Calculated properties

[HSE06 hybrid DFT] dangling bond on a Ge atom bonded to three O, with H added, near the interface of GeO2 on Ge(001), 3.6 Å into the amorphous GeO2 from interface 2 (remark: one site in one model; shallow levels aren't counted; a lower structure may be missing): thermodynamically stable charge state across the entire band gap of Ge = 0.00 e